DFT results

Mg<sub>4</sub>InGa<sub>3</sub>Sb<sub>4</sub>Se<sub>4</sub> (#156)
functional: r2SCAN+rVV10
formation energy per atom: -0.78 eV atom⁻¹